Calculated properties

With HSE06+D3, we obtain for HfZrSnSe6 in R-3 (R-3 order with 100% unlike pairs) a ρ_calc of 6.015 g/cm³, a mean NN distance of 2.675 Å, an a of 6.552 Å and a c of 38.42 Å. With PET-OMat-S (machine-learned potential), we obtain for Al1 Cs1 Hg2 Te4 in I222 a lowest zone-center optical phonon frequency (negative if imaginary) of 15.26 cm^-1. With optB88-vdW, we obtain for Ba1 O7 Ti2 Zr1 in C2 a calculated minimum direct energy gap of 3.725 eV. With DFT (r2SCAN), we obtain for Cd2 Mg1 Te4 Zn1 in R3m (-1.5% (0001) biaxial strain) a me* of 0.13 m0. With SevenNet-l3i5 (machine-learned potential), we obtain for Na4BaAs2 in R-3m a GH of 13.53 GPa, a Hill Young's modulus EH of 34.61 GPa, an elastic stiffness coefficient c11 of 47.59 GPa, an elastic stiffness coefficient c12 of 20.61 GPa, an elastic stiffness coefficient c13 of 15.34 GPa and an elastic stiffness coefficient c33 of 39.69 GPa. With SevenNet-0 (machine-learned potential), we obtain for As7 In8 Sb1 in R3 (remark: without LO-TO splitting) a highest phonon wavenumber at q = 0 (without LO–TO splitting) of 198 cm^-1. Calculations on Pb2CaB2Se6 in C2/m with DFT (r2SCAN) yield a me* of 0.31 m0. Calculations on S2 Tb1 Tl1 in R3̄m with WC yield a calculated bandgap energy of 0.00 eV. Calculations on Au1 Ga1 Se2 in P4̄m2 with DFT (PBEsol) yield a lowest zone-center optical phonon frequency (negative if imaginary) of -28.41 cm^-1. With hybrid DFT (HSE06), we obtain for Fe2Pt in P-3m1 (at 5 GPa) a calculated bandgap energy of 0.00 eV. Calculations on CH₇F₅N₆O₂S in P1̄ with r2SCAN+D3(BJ) yield an a of 6.855 Å, a unit-cell edge length b of 7.708 Å, a c of 8.367 Å, a ρ_calc of 2.091 g/cm³, a mean NN distance of 1.233 Å and a distance from oxygen to the closest atom in its first coordination shell of 1.244 Å. Calculations on C2 Ge3 Si3 in Pmm2 with SCAN yield a strong-absorption edge at α = 10 × 10⁴ cm⁻¹ of 2.356 eV, a reflectivity at 589 nm of 34.42 %, an optical constant n at 589 nm of 3.803, an absorption index k at 589 nm of 0.361, an optical constant n at 193 nm of 1.546 and an absorption index k at 193 nm of 2.952. With DFT (r2SCAN), we obtain for P1 Se1 Si1 Te1 Y4 in Imma (C2/m configuration, 50% heteroatomic pairs) a volume per atom of 25.5 Å³/atom. Calculations on Co1 Pt5 in P4/mmm with r2SCAN+SOC yield a magnetic moment per atom of 0.53 μB per atom. With r2SCAN+rVV10, we obtain for Se4 Sn1 Te1 Zn4 in R3m a ρ_calc of 6.530 g/cm³, a mean NN distance of 2.693 Å, an a of 3.888 Å, a c of 48.02 Å and an average Zn-site bond length (6 nearest neighbors) of 2.712 Å. Calculations on C14 Laves phase TiCr₂ (at 3 GPa) with DFT (PBEsol) yield a DOS within ~0.4 eV of EF of 0.742 states/eV per atom.